DFT results

Sc2Ru12P7 [P-6], Se substituting for P (7-fold site), 1 in 14 / BLYP (remark: doubtful: it includes the strain energy of another functional's geometry) / ΔE_sub: 1.96 eV
copper bismuthate [#130], Sb on the Bi site, sublattice concentration 1/8 / PBEsol+DMFT (remark: not the ground state) / largest paramagnetic-state d-shell local moment at long times: 0.816 μB / largest instantaneous d-shell magnetic moment: 0.930 μB
GeS2O8 [C2/m], N substituting for O (site 2 of 3), 1 in 24 / HSE06+D3(BJ) / calculated largest energy gap near the Fermi level: 2.867 eV / calculated energy of the lowest unoccupied state relative to the highest occupied state: 2.867 eV / M_tot per cell: 1 μB / maximum atom-resolved spin moment: 0.522 μB
Au3Ag7In2 [P2/m], Cd substituting for In, 1 in 4 / r²SCAN / a: 3.847 Å / lattice parameter b: 4.185 Å / c: 14.74 Å / average distance from the impurity site to the 8 nearest atoms: 2.858 Å / relative change in mean atomic volume: -0.318 %
Hf2Pt [Fd-3m] / GGA-PBEsol / heat of formation: -0.75 eV per atom
Nb5Se4 [I4/m], N substituting for Se, 1 in 12 / r²SCAN / a: 9.886 Å / c: 3.420 Å / average distance from the impurity site to the 6 nearest atoms: 2.350 Å / relative change in mean atomic volume: -1.989 %
ZnAgHf, (100)-cut slab, around 8 Å in thickness, indices relative to the ordered structure's axes, outermost Ag exchanged for Pd / vdW-DF / density of states within about 0.2 eV of the Fermi energy: 0.731 states/eV per atom
Y4N3 [I4/mmm], (100) surface, 7.3 Å film / SOGGA (remark: doubtful: it includes the strain energy of another functional's geometry) / surface energy: 1.16 J m-2
InZnGeAs3 [#8], (010) face, 6.1 Å thick film / r²SCAN+D3(BJ)-ATM / ionization potential: 5.12 eV
LaFeSn3 [I4mm], (100) surface, 9.3 Å film / HSE / magnetization M: 0.45 Bohr magnetons per atom
In2CdAlAg4La2 [#99] / r²SCAN / atomic volume: 23.8 A^3/atom
BiGaSr [#62] / rev-vdW-DF2 (remark: doubtful: it includes the strain energy of another functional's geometry) / heat of formation: -0.55 eV per atom
Ca4S3OCl4 [#5] / r²SCAN+D3(BJ) / calculated energy gap: 1.27 eV
HgPdTl2Cl6 [#12], (100) face, 10.3 Å thick film / HSE12s / calculated direct gap Eg,dir: 3.304 eV
YAG (yttrium aluminum garnet) [#230], Hf on the Y site, sublattice concentration 1/12 / GGA-PBEsol (remark: doubtful: two programs disagree under PBEsol) / ΔE_sub: 2.53 eV
Ga2Co2Y [#67], Zr on the Y site, sublattice concentration 1/6 / r²SCAN / density of states within about 0.4 eV of the Fermi energy: 0.668 states/eV per atom